Simulation summary

The (100) surface of orthorhombic ordered W0.5Mo0.5N (No. 44) (film 4.3 angstroms in thickness) was studied in DFT (LDA) (remark: doubtful: it includes the strain energy of another functional's geometry), where its specific surface energy equals 2.70 J m-2.
Within DFT (r2SCAN), the (001) surface of LiAg2 (P2/m) (6.7 Å film) is found to have a specific surface energy of 0.84 J m-2.
The (010) surface of aragonite-type lead carbonate (film 7.9 angstroms in thickness) was studied in DFT (PBE), where its specific surface energy equals 0.33 J m-2.
Within DFT (LDA), the (010) surface of orthorhombic ordered Sn0.5Si0.5O2 (No. 65) (film 12.9 angstroms in thickness) (remark: doubtful: it includes the strain energy of another functional's geometry) is found to have a specific surface energy of 1.46 J m-2.
Within DFT (PBE), the (11-20) surface of trigonal BiZnHgBr (No. 156) (film 4.7 angstroms in thickness) is found to have a specific surface energy of 0.04 J m-2.
Within DFT (PBE), the (11-20) surface of GaVGe2 (P3m1) (4.1 Å film) (remark: doubtful: it includes the strain energy of another functional's geometry) is found to have a specific surface energy of 0.51 J m-2.
Within DFT (r2SCAN), the (110) surface of indium(III) antimonide-I (film 9.4 angstroms in thickness) is found to have a specific surface energy of 0.44 J m-2.
The (11-20) surface of ferroelectric LiNbO3 (R3c) (10.4 Å film) was studied in SevenNet-0 (machine-learned potential), where its specific surface energy equals 0.90 J m-2.
The (001) surface of B1 indium(III) nitride (film 20.9 angstroms in thickness) was studied in WC (remark: doubtful: it includes the strain energy of another functional's geometry), where its specific surface energy equals 0.90 J m-2.
Within DFT (PBE), the (001) surface of rock-salt YSb (Fm-3m) (15.3 Å film) (remark: doubtful: it includes the strain energy of another functional's geometry) is found to have a specific surface energy of 0.51 J m-2.
Within SevenNet-l3i5 (machine-learned potential), the (10-10) surface of trigonal CrMo3N4 (No. 164) (film 4.9 angstroms in thickness) is found to have a specific surface energy of 1.13 J m-2.
The (11-20) surface of trigonal Tl2CO (No. 156) (film 7.7 angstroms in thickness) was studied in MACE-MPA-0 (machine-learned potential), where its specific surface energy equals 0.53 J m-2.
Within DFT (LDA), the (110) surface of tetragonal ordered Sn0.75Si0.25 (No. 122) (film 5.6 angstroms in thickness) (remark: doubtful: it includes the strain energy of another functional's geometry) is found to have a specific surface energy of 0.49 J m-2.
Within DFT (PBEsol), the (11-20) surface of rhombohedral SnPbTe2 (No. 166) (film 9.0 angstroms in thickness) is found to have a specific surface energy of 0.32 J m-2.
Within DFT (PBEsol), the (001) surface of orthorhombic SnTi3 (No. 63) (film 7.0 angstroms in thickness) is found to have a specific surface energy of 1.84 J m-2.
Within DFT (PBE), the (11-20) surface of trigonal C7Si (No. 156) (film 6.6 angstroms in thickness) (remark: doubtful: it includes the strain energy of another functional's geometry) is found to have a specific surface energy of 1.89 J m-2.
Within DFT (LDA), the (11-20) surface of rhombohedral CsAsF6 (cesium hexafluoroarsenate) (No. 148) (film 3.7 angstroms in thickness) is found to have a specific surface energy of 0.15 J m-2.
The (10-10) surface of trigonal ordered Hf0.5Ti0.5N (No. 164) (film 5.3 angstroms in thickness) was studied in DFT (PBEsol), where its specific surface energy equals 1.79 J m-2.
The (010) surface of MnP-type palladium monosilicide (No. 62) (film 6.9 angstroms in thickness) was studied in DFT (r2SCAN) (remark: doubtful: it includes the strain energy of another functional's geometry), where its specific surface energy equals 1.50 J m-2.
The (11-20) surface of Ca3S2Se (P-6m2) (8.0 Å film) was studied in DFT (PBEsol), where its specific surface energy equals 0.83 J m-2.
Within DFT (PBEsol), the (001) surface of rock-salt hafnium monocarbide (No. 225) (film 9.2 angstroms in thickness) is found to have a specific surface energy of 2.00 J m-2. Experimentally, HfC (phase not stated) has a mean surface energy of 1.825 J/m² (1773 K, multiphase equilibrium).
Within BLYP, the (110) surface of tetragonal Al2RhRu (No. 123) (film 6.3 angstroms in thickness) (remark: doubtful: it includes the strain energy of another functional's geometry) is found to have a specific surface energy of 1.49 J m-2.
Within PET-OMAD-S (machine-learned potential), the (010) surface of HfZrSi4 (Amm2) (5.5 Å film) is found to have a specific surface energy of 2.06 J m-2.
Within DFT (LDA), the (0001) surface of alpha-quartz BeF2 (P3121) (5.2 Å film) (remark: doubtful: it includes the strain energy of another functional's geometry) is found to have a specific surface energy of 1.04 J m-2.